Relaxed structures from a DFT study of a Ga vacancy near the interface of Si3N4 on the polar faces of Al0.25Ga0.75N

They can include metastable forms and reference structures, such as a clean host or a free molecule. Learned potentials proposed many of the starting structures, and made any amorphous part.

A periodic cell (Al20Ga54H21N146Si50, charge +1), relaxed in r2SCAN:
291
Lattice="11.4786 0 0 -0.4415 11.4701 0 -0.3003 -0.2072 23.7841" pbc="T T T"
H 7.277 10.313 0.021
N 10.192 1.195 0.477
N 0.036 6.625 0.542
N 9.171 4.403 0.679
N 6.985 1.973 0.787
N 3.829 2.708 0.837
N 0.747 3.516 0.837
N 6.087 5.021 0.773
N 2.119 8.891 0.847
N 10.555 9.673 0.828
N 4.301 11.073 0.775
N 8.299 7.362 0.92
N 5.237 8.034 0.91
N 1.631 0.407 0.954
N 3.097 5.796 0.951
N 7.465 10.415 1.009
Ga 8.737 2.491 1.239
Ga 10.134 7.849 1.333
Al 9.245 10.961 1.319
Ga 6.532 0.27 1.423
Ga 3.357 0.886 1.434
Al 0.399 1.673 1.351
Ga 5.684 3.182 1.4
Ga 10.946 4.863 1.4
Ga 7.831 5.562 1.447
Ga 1.786 7.039 1.372
Al 0.831 10.178 1.418
Ga 2.574 4.087 1.457
Al 4.759 6.261 1.454
Ga 6.979 8.624 1.538
Ga 3.898 9.323 1.492
N 9.219 10.919 3.248
N 0.348 1.742 3.27
N 8.781 2.501 3.254
N 10.955 4.829 3.314
N 10.091 7.826 3.299
N 0.845 10.061 3.337
N 6.518 0.192 3.375
N 3.483 0.941 3.385
N 5.654 3.306 3.362
N 2.567 4.04 3.405
N 7.816 5.53 3.37
N 4.817 6.315 3.378
N 1.725 7.096 3.373
N 6.937 8.598 3.449
N 3.89 9.307 3.421
Ga 1.675 0.436 3.91
Ga 10.089 1.232 3.937
Ga 6.989 1.999 3.931
Al 3.033 5.812 3.921
Ga 10.534 9.625 3.94
Ga 3.894 2.74 3.989
Ga 0.797 3.502 3.964
Ga 9.191 4.271 3.955
Al 6.079 5.04 3.978
Ga -0.042 6.59 3.988
Ga 8.315 7.323 3.967
Al 5.207 8.063 4.018
Al 2.131 8.838 3.987
Ga 7.439 10.415 3.967
Ga 4.334 11.13 4.033
N 2.984 5.823 5.848
N 1.682 0.444 5.894
N 10.087 1.211 5.897
N 6.979 1.935 5.908
N 3.883 2.732 5.935
N 0.766 3.516 5.92
N 9.237 4.281 5.91
N 6.097 5.021 5.867
N -0.045 6.532 5.944
N 8.308 7.33 5.906
N 5.184 8.111 5.905
N 2.159 8.832 5.892
N 10.518 9.608 5.928
N 7.402 10.427 5.931
N 4.356 11.112 5.99
Al 6.531 0.194 6.534
Ga 8.749 2.481 6.52
Ga 5.658 3.237 6.534
Ga 2.556 4.033 6.528
Al 10.975 4.77 6.524
Ga 7.858 5.539 6.511
Ga 4.757 6.295 6.516
Al 1.71 7.074 6.491
Ga 10.07 7.793 6.524
Ga 6.971 8.61 6.522
Al 3.884 9.348 6.525
Ga 0.846 10.127 6.507
Ga 9.18 10.912 6.508
Ga 3.443 0.948 6.566
Ga 0.374 1.719 6.569
N 6.528 0.192 8.443
N 10.985 4.748 8.405
N 1.717 7.088 8.37
N 3.901 9.315 8.418
N 3.403 0.975 8.536
N 0.401 1.665 8.545
N 8.753 2.466 8.469
N 5.62 3.255 8.495
N 2.596 3.986 8.491
N 7.813 5.531 8.456
N 4.811 6.288 8.472
N 10.027 7.809 8.514
N 6.937 8.594 8.481
N 0.828 10.16 8.533
N 9.194 10.889 8.501
Ga 10.529 9.593 8.818
Ga 9.205 4.285 9.017
Al 6.086 5.004 9.047
Al 5.19 8.062 9.014
Ga 10.082 1.208 9.142
Ga 6.972 1.977 9.098
Al 3.885 2.739 9.105
Ga 2.999 5.798 9.102
Ga -0.029 6.549 9.086
Ga 2.144 8.821 9.133
Ga 7.407 10.387 9.091
Ga 4.296 11.116 9.069
Al 1.701 0.434 9.189
Ga 0.83 3.492 9.151
Ga 8.244 7.307 9.196
N 9.196 4.333 10.944
N 6.146 4.99 10.942
N 0.087 6.536 10.921
N 5.194 8.061 10.897
N 3.909 2.761 11.005
N 2.992 5.834 11.046
N 4.258 11.036 11.016
N 1.691 0.439 11.116
N 10.047 1.251 11.092
N 7.042 1.956 11.072
N 2.18 8.814 11.1
N 7.428 10.357 11.052
N 0.816 3.437 11.151
Ga 6.995 8.499 11.45
Ga 10.999 4.886 11.493
Ga 7.887 5.704 11.469
Ga 6.449 0.143 11.602
Al 8.777 2.596 11.578
Ga 5.678 3.223 11.633
Ga 4.788 6.246 11.553
Al 3.939 9.251 11.606
Ga 3.49 0.983 11.71
Al 0.342 1.677 11.686
Al 1.648 7.062 11.669
Ga 2.592 4.058 11.78
Ga 8.998 11.075 11.933
N 10.524 9.818 12.028
Ga 1.076 10.155 11.983
N 10.819 8.732 12.656
H 3.758 1.151 13.302
H 0.202 1.472 13.261
N 6.087 0.044 13.437
N 8.919 3.007 13.38
N 10.841 5.23 13.443
N 8.237 5.926 13.376
N 10.109 7.968 13.428
N 6.983 8.33 13.367
N 5.063 6.111 13.451
N 1.489 7.14 13.581
N 4.1 8.7 13.553
N 5.567 3.166 13.714
N 2.959 4.294 13.656
N 8.983 0.073 13.866
H 6.543 3.394 13.939
H 0.018 4.546 13.869
Si 9.192 4.633 13.89
Si 8.387 7.539 13.941
H 4.314 9.638 13.936
N 1.687 9.864 13.877
Si 5.51 7.63 14.024
Si -0.084 6.794 14.116
Si 4.561 4.672 14.209
H 0.448 2.661 14.29
Si 2.45 8.354 14.341
Si 5.547 1.378 14.444
H 9.3 11.06 14.404
Si 6.926 11.263 14.528
Si 8.796 1.807 14.595
N 0.555 3.408 14.991
Si 2.183 3.91 15.118
Si 0.942 10.63 15.137
N 7.215 1.458 15.164
N 1.529 0.836 15.384
N 10.698 10.657 15.518
N 9.205 4.38 15.56
N 8.517 7.95 15.638
N 3.384 2.752 15.706
N 5.731 7.684 15.735
N 4.645 0.472 15.783
N 10.083 1.872 15.767
N -0.371 6.815 15.84
N 6.589 10.213 15.793
N 4.714 4.855 15.941
Si 10.612 3.491 16.009
N 2.844 8.05 16.023
Si -0.107 0.83 16.125
Si 3.024 1.198 16.161
H 9.052 5.155 16.192
N 1.952 5.266 16.244
Si 7.062 8.634 16.285
Si 9.824 7.619 16.729
Si 4.546 3.366 16.846
Si 4.412 7.939 16.755
N 1.309 10.041 16.77
Si 5.265 10.886 16.796
H 6.422 2.084 16.926
Si 0.505 5.762 17.006
Si 3.449 5.415 17.052
Si -0.348 10.222 17.154
N 4.269 9.581 17.4
N 11.06 4.235 17.453
Si 2.533 9.169 17.466
N 5.699 2.383 17.588
H 6.811 6.058 17.672
N -0.151 0.338 17.847
N 2.589 1.377 17.8
N 10.31 8.936 17.78
N 9.393 6.461 17.905
N 6.861 0.14 18.035
N 4.084 6.711 17.951
N 7.113 8.78 17.995
N 3.493 4.025 18.053
H 2.035 0.639 18.208
N 0.606 6.765 18.429
H 8.738 2.151 18.518
Si 7.928 6.007 18.629
Si 7.382 10.378 18.735
Si 2.673 2.755 18.801
Si 10.059 3.897 18.903
Si 5.922 1.295 19.016
N 9.644 2.219 18.976
N 8.355 4.446 19.182
Si 10.563 6.526 19.205
N 2.118 8.852 19.193
Si 10.364 0.7 19.275
N 8.987 10.683 19.354
Si 10.115 9.307 19.491
Si 6.508 8.137 19.566
Si 4.282 6.288 19.678
N 4.983 -0.048 19.808
N 1.292 3.04 19.822
Si 1.605 7.277 19.797
N 10.928 4.994 19.919
N 3.81 2.32 19.987
N 5.426 4.915 20.023
N 2.565 5.871 20.121
N 7.503 6.87 20.086
N 4.902 7.936 20.121
N 6.406 2.494 20.234
N 9.898 7.779 20.155
N 6.645 9.764 20.165
Si 7.111 4.067 20.291
N 2.145 0.328 20.363
N -0.023 9.897 20.441
Si 1.724 10.072 20.435
Si 1.121 4.664 20.469
Si 4.899 3.382 20.62
Si 3.777 0.754 20.651
Si 4.785 9.747 20.655
Si 1.129 1.604 20.908
N 10.989 0.943 20.993
H -0.384 10.711 20.957
Si 8.697 7.378 21.316
N 0.701 7.375 21.414
H 0.16 8.239 21.373
N 3.142 9.883 21.527
Si 7.263 10.099 21.77
N 8.368 0.288 22.008
N 7.348 4.336 22.033
N 0.769 4.833 22.181
N 9.546 6.035 22.212
N 8.21 8.751 22.169
H 7.562 0.833 22.337
N 4.074 0.946 22.332
N 4.509 3.654 22.275
N 5.535 10.154 22.258
Si 9.806 1.259 22.372
N 1.668 2.3 22.396
N 10.107 3.039 22.377
H 5.47 6.148 22.405
Si -0.166 6.246 22.501
Si 8.956 4.409 22.688
Si 5.764 4.756 22.803
Si 4.052 10.83 22.809
Si 3.424 2.416 22.9
Si 0.369 3.353 22.897
H 1.89 8.668 23.608
H 10.202 9.445 23.587
H 7.944 7.306 23.692
H 4.964 7.879 23.673

A periodic cell (Al20Ga54H21N146Si50, net moment 3 μB), relaxed in r2SCAN:
291
Lattice="11.4786 0 0 -0.4415 11.4701 0 -0.3003 -0.2072 23.7841" pbc="T T T"
H 7.253 10.304 0.013
N 10.198 1.2 0.467
N 0.043 6.626 0.534
N 9.175 4.406 0.675
N 6.99 1.972 0.775
N 3.835 2.71 0.837
N 0.753 3.518 0.833
N 6.094 5.019 0.774
N 2.126 8.888 0.831
N 10.56 9.673 0.81
N 4.304 11.076 0.772
N 1.636 0.408 0.929
N 3.103 5.792 0.936
N 8.301 7.36 0.912
N 5.24 8.032 0.904
N 7.464 10.413 0.995
Ga 8.739 2.49 1.24
Al 0.407 1.671 1.347
Ga 10.139 7.848 1.324
Al 9.246 10.959 1.302
Ga 6.535 0.271 1.425
Ga 3.357 0.887 1.435
Ga 5.69 3.178 1.402
Ga 10.952 4.862 1.398
Ga 1.794 7.037 1.369
Al 0.839 10.179 1.402
Ga 2.58 4.087 1.462
Ga 7.837 5.562 1.451
Al 4.761 6.258 1.452
Ga 6.984 8.621 1.535
Ga 3.901 9.324 1.487
N 8.785 2.491 3.247
N 9.221 10.918 3.22
N 0.355 1.733 3.261
N 10.962 4.818 3.307
N 10.098 7.817 3.281
N 0.858 10.056 3.311
N 6.52 0.188 3.369
N 3.484 0.933 3.382
N 5.657 3.295 3.36
N 2.573 4.032 3.406
N 7.821 5.521 3.369
N 4.82 6.305 3.371
N 1.735 7.088 3.362
N 6.942 8.591 3.442
N 3.894 9.301 3.412
Ga 1.678 0.424 3.921
Ga 10.096 1.22 3.938
Ga 6.995 1.991 3.942
Al 3.038 5.803 3.929
Ga 10.542 9.626 3.915
Ga 3.897 2.728 3.998
Ga 0.802 3.489 3.97
Ga 9.2 4.258 3.952
Al 6.081 5.03 3.975
Ga -0.033 6.581 3.981
Ga 8.325 7.318 3.969
Al 5.209 8.056 4.011
Al 2.133 8.832 3.986
Ga 7.448 10.413 3.96
Ga 4.337 11.123 4.038
N 1.681 0.426 5.892
N 10.093 1.193 5.889
N 6.984 1.924 5.914
N 3.886 2.709 5.943
N 0.771 3.497 5.923
N 9.248 4.255 5.899
N 6.096 5.002 5.858
N 2.994 5.803 5.85
N -0.03 6.513 5.925
N 8.32 7.32 5.902
N 5.179 8.096 5.891
N 2.158 8.816 5.883
N 10.525 9.611 5.864
N 7.408 10.425 5.91
N 4.358 11.098 5.992
Al 6.537 0.178 6.542
Ga 8.762 2.455 6.533
Ga 5.659 3.22 6.547
Ga 2.559 4.012 6.538
Al 10.98 4.757 6.524
Ga 7.867 5.509 6.488
Ga 4.768 6.282 6.52
Al 1.718 7.059 6.488
Ga 10.111 7.822 6.499
Ga 6.966 8.614 6.493
Al 3.88 9.332 6.528
Ga 0.824 10.104 6.532
Ga 9.2 10.881 6.523
Ga 3.434 0.923 6.584
Ga 0.374 1.695 6.583
N 10.987 4.724 8.407
N 7.822 5.488 8.42
N 1.733 7.058 8.367
N 10.099 7.824 8.431
N 6.935 8.594 8.437
N 3.907 9.29 8.42
N 6.524 0.175 8.45
N 8.761 2.439 8.482
N 5.615 3.234 8.509
N 2.596 3.958 8.499
N 4.828 6.269 8.478
N 0.833 10.131 8.496
N 9.192 10.866 8.467
N 3.388 0.943 8.555
N 0.399 1.635 8.563
Ga 9.207 4.259 9.03
Ga 8.323 7.311 8.952
Al 5.211 8.049 9.017
Ga 6.977 1.957 9.109
Al 3.875 2.701 9.119
Al 6.104 4.985 9.056
Ga 3.011 5.773 9.095
Ga -0.035 6.545 9.055
Ga 2.128 8.812 9.119
Ga 10.531 9.596 9.143
Ga 7.429 10.374 9.09
Ga 4.295 11.091 9.079
Al 1.678 0.366 9.209
Ga 10.076 1.149 9.163
Ga 0.824 3.461 9.161
N 8.092 7.28 10.818
N 0.108 6.488 10.899
N 5.178 8.056 10.906
N 3.876 2.69 11.02
N 9.209 4.255 10.96
N 6.133 4.942 10.961
N 3.009 5.789 11.042
N 4.257 11.012 11.028
N 10.048 1.159 11.131
N 7.039 1.95 11.086
N 2.158 8.771 11.096
N 7.427 10.39 11.064
N 1.611 0.299 11.158
N 0.809 3.395 11.171
Ga 10.987 4.854 11.509
Ga 6.931 8.605 11.531
Ga 6.452 0.151 11.61
Al 8.794 2.531 11.614
Ga 5.644 3.178 11.63
Ga 7.882 5.559 11.572
Ga 4.804 6.236 11.556
Al 1.68 7.016 11.643
Al 3.904 9.237 11.602
Ga 3.425 0.888 11.738
Al 0.33 1.615 11.707
Ga 2.593 4.014 11.78
Ga 9.089 10.888 11.955
Ga 0.894 9.943 12.054
N 10.39 9.299 12.575
H 3.673 1.097 13.311
H 0.201 1.483 13.292
N 8.936 3.032 13.41
N 10.814 5.34 13.443
N 10.085 8.202 13.367
N 6.97 8.387 13.428
N 6.09 0.067 13.451
N 8.226 5.953 13.453
N 5.075 6.126 13.458
N 1.464 7.211 13.532
N 4.097 8.709 13.564
N 5.562 3.164 13.729
N 2.966 4.319 13.652
N 8.998 0.07 13.885
H 6.544 3.396 13.926
H 0.032 4.715 13.891
Si 9.198 4.672 13.934
Si 8.418 7.606 13.92
H 4.314 9.653 13.929
N 1.669 9.863 13.909
Si -0.14 6.973 14.037
Si 5.518 7.647 14.043
Si 4.567 4.687 14.212
H 0.431 2.717 14.252
Si 2.452 8.374 14.349
H 9.303 11.06 14.439
Si 5.582 1.395 14.47
Si 6.939 11.266 14.53
Si 8.819 1.809 14.604
N 0.548 3.456 14.961
Si 2.179 3.939 15.106
N 7.237 1.466 15.181
Si 0.938 10.65 15.156
N 1.532 0.858 15.396
N 9.216 4.4 15.596
N 8.521 7.998 15.64
N 10.701 10.685 15.552
N 3.373 2.781 15.712
N 4.652 0.502 15.795
N 10.1 1.896 15.785
N -0.371 6.903 15.801
N 5.728 7.694 15.756
N 6.579 10.233 15.805
N 4.715 4.876 15.945
Si 10.629 3.517 16.007
N 2.843 8.069 16.032
Si -0.096 0.856 16.142
Si 3.028 1.224 16.162
H 9.087 5.189 16.216
N 1.956 5.304 16.226
Si 7.061 8.654 16.282
Si 9.826 7.671 16.718
Si 4.541 3.389 16.847
Si 4.411 7.959 16.765
N 1.318 10.076 16.794
Si 5.265 10.906 16.801
H 6.425 2.116 16.931
Si 3.444 5.437 17.049
Si 0.505 5.823 16.964
Si -0.337 10.254 17.18
N 11.086 4.274 17.443
N 4.269 9.602 17.409
Si 2.535 9.19 17.474
N 5.698 2.411 17.59
H 6.819 6.084 17.664
N 2.603 1.396 17.805
N 10.316 8.969 17.798
N -0.135 0.37 17.871
N 9.405 6.495 17.891
N 6.865 0.164 18.04
N 4.078 6.73 17.957
N 7.117 8.803 17.998
N 3.487 4.049 18.054
H 2.057 0.654 18.215
N 0.614 6.8 18.41
H 8.749 2.186 18.523
Si 7.94 6.035 18.616
Si 7.386 10.4 18.736
Si 2.675 2.776 18.802
Si 10.074 3.931 18.889
Si 5.926 1.318 19.015
N 9.657 2.253 18.977
N 8.365 4.474 19.173
Si 10.574 6.557 19.189
N 2.123 8.872 19.201
Si 10.369 0.729 19.283
N 8.988 10.713 19.364
Si 10.117 9.333 19.503
Si 6.514 8.157 19.563
Si 4.283 6.306 19.677
N 4.987 -0.026 19.809
N 1.292 3.057 19.821
Si 1.607 7.295 19.791
N 10.939 5.027 19.908
N 3.812 2.343 19.991
N 5.429 4.935 20.022
N 2.565 5.888 20.12
N 7.51 6.888 20.079
N 4.908 7.953 20.122
N 6.413 2.518 20.229
N 9.905 7.798 20.154
N 6.648 9.783 20.165
Si 7.118 4.094 20.283
N 2.151 0.344 20.364
Si 1.728 10.089 20.443
Si 1.125 4.684 20.464
N -0.019 9.915 20.459
Si 4.905 3.401 20.62
Si 3.782 0.775 20.651
Si 4.791 9.765 20.654
Si 1.134 1.622 20.907
N 10.995 0.961 20.997
H -0.376 10.735 20.969
Si 8.704 7.392 21.311
N 0.705 7.388 21.411
H 0.165 8.253 21.375
N 3.148 9.898 21.53
Si 7.269 10.117 21.768
N 8.371 0.305 22.008
N 7.355 4.352 22.028
N 0.772 4.845 22.175
N 9.55 6.047 22.207
N 8.216 8.767 22.162
N 4.082 0.96 22.33
N 4.517 3.666 22.276
N 5.54 10.171 22.256
H 7.57 0.843 22.36
Si 9.811 1.273 22.376
N 1.678 2.316 22.392
N 10.114 3.053 22.374
H 5.48 6.156 22.411
Si -0.162 6.256 22.497
Si 8.962 4.42 22.687
Si 5.773 4.763 22.807
Si 4.056 10.844 22.809
Si 3.43 2.427 22.901
Si 0.377 3.365 22.895
H 1.902 8.66 23.593
H 10.205 9.441 23.57
H 7.942 7.296 23.684
H 4.966 7.874 23.667

A periodic cell (Al20Ga54H21N146Si50, charge -3), relaxed in r2SCAN:
291
Lattice="11.4786 0 0 -0.4415 11.4701 0 -0.3003 -0.2072 23.7841" pbc="T T T"
H 7.267 10.324 0.01
N 10.198 1.2 0.469
N 0.041 6.63 0.535
N 9.172 4.408 0.673
N 6.988 1.978 0.764
N 3.829 2.714 0.829
N 0.749 3.52 0.831
N 6.09 5.025 0.76
N 2.123 8.897 0.826
N 10.561 9.681 0.806
N 4.301 11.08 0.772
N 1.634 0.415 0.922
N 3.101 5.804 0.916
N 8.301 7.371 0.905
N 5.241 8.041 0.893
N 7.467 10.424 0.994
Ga 8.738 2.495 1.244
Ga 10.139 7.857 1.328
Al 9.249 10.967 1.311
Ga 6.534 0.279 1.424
Ga 3.353 0.893 1.439
Al 0.406 1.676 1.353
Ga 5.688 3.185 1.396
Ga 10.95 4.87 1.397
Ga 7.834 5.573 1.441
Al 4.759 6.268 1.442
Ga 1.792 7.046 1.372
Al 0.838 10.189 1.407
Ga 2.58 4.1 1.454
Ga 6.985 8.632 1.535
Ga 3.899 9.33 1.489
N 8.789 2.507 3.239
N 9.229 10.934 3.218
N 0.359 1.748 3.26
N 5.66 3.316 3.345
N 10.965 4.84 3.299
N 10.103 7.839 3.275
N 0.861 10.075 3.308
N 6.524 0.205 3.36
N 3.486 0.952 3.377
N 2.576 4.056 3.392
N 7.822 5.544 3.353
N 4.82 6.326 3.353
N 1.738 7.109 3.356
N 6.944 8.611 3.434
N 3.895 9.318 3.405
Ga 1.681 0.439 3.942
Ga 6.996 2.01 3.944
Ga 9.2 4.28 3.95
Al 3.041 5.825 3.937
Ga 10.548 9.645 3.939
Ga 10.099 1.236 3.951
Ga 3.9 2.752 3.999
Ga 0.806 3.511 3.973
Al 6.084 5.054 3.973
Ga -0.034 6.605 3.995
Ga 8.333 7.341 3.979
Al 5.213 8.075 4.013
Al 2.134 8.855 3.998
Ga 7.456 10.433 3.974
Ga 4.341 11.141 4.041
N 6.1 5.038 5.843
N 3 5.836 5.842
N 1.69 0.451 5.895
N 10.098 1.219 5.889
N 6.985 1.954 5.896
N 3.891 2.746 5.929
N 0.778 3.533 5.91
N 9.252 4.288 5.876
N -0.029 6.55 5.923
N 8.336 7.355 5.893
N 5.185 8.124 5.877
N 2.163 8.851 5.883
N 10.537 9.644 5.871
N 7.423 10.456 5.905
N 4.367 11.125 5.978
Al 6.548 0.207 6.545
Ga 8.764 2.492 6.53
Al 10.981 4.792 6.527
Ga 7.875 5.55 6.503
Ga 4.775 6.318 6.541
Al 1.722 7.092 6.501
Ga 6.976 8.639 6.513
Al 3.891 9.357 6.539
Ga 3.447 0.958 6.588
Ga 0.383 1.731 6.591
Ga 5.668 3.26 6.552
Ga 2.564 4.05 6.552
Ga 10.113 7.867 6.563
Ga 0.824 10.133 6.592
Ga 9.216 10.903 6.573
N 6.531 0.215 8.433
N 10.983 4.759 8.388
N 7.829 5.527 8.402
N 1.744 7.098 8.357
N 6.939 8.633 8.42
N 3.925 9.327 8.414
N 3.416 0.997 8.534
N 0.418 1.688 8.541
N 8.755 2.486 8.452
N 5.626 3.281 8.493
N 2.605 4.005 8.497
N 4.836 6.314 8.479
N 10.109 7.892 8.467
N 0.844 10.176 8.533
N 9.214 10.895 8.496
Ga 9.203 4.308 9.043
Ga 10.084 1.211 9.145
Ga 6.983 1.993 9.11
Al 3.893 2.757 9.123
Al 6.124 5.036 9.075
Ga 3.011 5.826 9.126
Ga -0.039 6.589 9.079
Ga 8.322 7.35 9.068
Al 5.237 8.092 9.058
Ga 2.146 8.844 9.137
Ga 7.434 10.395 9.095
Ga 4.308 11.125 9.081
Al 1.707 0.431 9.213
Ga 0.823 3.521 9.18
Ga 10.543 9.633 9.323
N 0.166 6.468 10.88
N 8.167 7.333 10.875
N 5.183 8.111 10.929
N 3.908 2.764 11.016
N 9.189 4.308 10.951
N 6.134 4.972 10.952
N 7.429 10.422 11.038
N 4.266 11.054 11.018
N 1.734 0.468 11.134
N 10.047 1.333 11.068
N 7.033 1.976 11.074
N 3.03 5.839 11.058
N 2.177 8.807 11.091
N 0.821 3.448 11.161
N 10.605 9.956 11.185
Ga 10.961 4.904 11.526
Ga 6.481 0.153 11.589
Al 8.782 2.6 11.594
Ga 5.673 3.239 11.633
Ga 7.89 5.664 11.583
Ga 4.831 6.281 11.554
Ga 7.02 8.587 11.566
Al 3.911 9.266 11.622
Ga 3.495 0.978 11.704
Al 0.346 1.676 11.669
Al 1.658 7.052 11.674
Ga 9.16 10.996 11.737
Ga 2.589 4.073 11.773
Ga 0.872 10.068 11.867
H 3.906 1.187 13.326
H 0.198 1.493 13.254
N 6.084 -0.031 13.417
N 8.909 2.972 13.407
N 10.772 5.231 13.454
N 8.074 5.818 13.503
N 5.022 6.121 13.466
N 6.982 8.336 13.476
N 1.411 7.142 13.56
N 10.018 7.949 13.575
N 4.055 8.692 13.579
N 5.577 3.157 13.725
N 2.962 4.269 13.663
N 8.996 0.021 13.82
N 1.592 9.839 13.838
H 6.552 3.39 13.947
H -0.017 4.598 13.866
Si 9.137 4.612 13.931
Si 8.473 7.49 13.947
Si -0.263 6.93 14.039
Si 5.511 7.634 14.038
H 4.257 9.629 13.963
Si 4.567 4.666 14.2
H 0.426 2.675 14.277
Si 2.374 8.335 14.31
H 9.301 10.977 14.333
Si 5.535 1.321 14.384
Si 6.941 11.179 14.485
Si 8.798 1.731 14.564
N 0.549 3.387 15.013
N 7.208 1.384 15.134
Si 2.17 3.902 15.113
Si 0.885 10.604 15.109
N 1.514 0.81 15.386
N 10.661 10.663 15.546
N 9.191 4.345 15.609
N 3.359 2.734 15.721
N 8.443 7.851 15.735
N 4.631 0.446 15.775
N 10.066 1.852 15.78
N 5.674 7.657 15.766
N 6.576 10.181 15.808
N 4.713 4.831 15.948
N -0.364 6.793 15.872
Si 10.6 3.475 16.012
N 2.795 8.05 16.031
Si -0.119 0.826 16.121
Si 3.011 1.171 16.146
H 9.07 5.162 16.191
N 1.958 5.243 16.263
Si 7.031 8.582 16.286
Si 9.811 7.586 16.708
Si 4.538 3.339 16.828
Si 4.363 7.935 16.751
N 1.278 10.046 16.773
Si 5.253 10.861 16.767
H 6.394 2.033 16.89
Si 0.5 5.768 16.982
Si 3.453 5.391 17.051
Si -0.376 10.213 17.153
Si 2.5 9.169 17.443
N 4.238 9.579 17.411
N 11.069 4.207 17.469
N 5.697 2.356 17.573
H 6.803 6.058 17.695
N 2.591 1.348 17.804
N 10.305 8.921 17.798
N -0.159 0.332 17.868
N 9.401 6.45 17.942
N 6.858 0.123 18.039
N 4.058 6.698 17.961
N 7.069 8.769 18.016
N 3.509 4.003 18.066
H 2.002 0.626 18.188
H 8.77 2.138 18.443
N 0.613 6.739 18.456
Si 7.932 6.007 18.635
Si 7.368 10.356 18.731
Si 2.666 2.738 18.788
Si 10.057 3.893 18.891
Si 5.93 1.279 18.997
N 9.621 2.211 18.998
N 8.346 4.439 19.189
Si 10.566 6.517 19.213
N 2.106 8.849 19.2
Si 10.35 0.689 19.271
N 8.972 10.67 19.374
Si 10.113 9.296 19.487
Si 6.496 8.129 19.568
Si 4.268 6.283 19.672
N 4.979 -0.048 19.817
N 1.283 3.03 19.818
Si 1.604 7.268 19.794
N 10.914 4.98 19.935
N 3.78 2.32 20.008
N 5.422 4.912 20.029
N 2.564 5.862 20.144
N 7.497 6.867 20.102
N 4.892 7.926 20.138
N 6.387 2.488 20.224
N 9.908 7.773 20.178
N 6.633 9.758 20.178
Si 7.103 4.056 20.282
N 2.138 0.319 20.375
Si 1.714 10.063 20.435
Si 1.11 4.657 20.459
N -0.031 9.89 20.462
Si 4.886 3.378 20.608
Si 3.77 0.752 20.65
Si 4.781 9.744 20.654
Si 1.122 1.601 20.902
N 10.981 0.941 21
H -0.391 10.705 20.972
Si 8.695 7.378 21.315
N 0.708 7.374 21.431
H 0.165 8.236 21.384
N 3.138 9.88 21.534
Si 7.26 10.096 21.769
N 8.364 0.286 22.019
N 7.347 4.322 22.029
N 0.767 4.83 22.179
N 9.543 6.033 22.218
N 8.206 8.75 22.175
N 4.07 0.945 22.332
N 4.509 3.651 22.27
N 5.53 10.153 22.265
H 7.565 0.822 22.38
Si 9.806 1.259 22.371
N 1.665 2.3 22.39
N 10.105 3.039 22.377
H 5.477 6.143 22.394
Si -0.165 6.245 22.5
Si 8.955 4.408 22.684
Si 5.766 4.751 22.792
Si 4.047 10.83 22.808
Si 3.42 2.416 22.893
Si 0.368 3.352 22.894
H 1.897 8.667 23.589
H 10.206 9.45 23.566
H 7.946 7.323 23.678
H 4.969 7.894 23.657
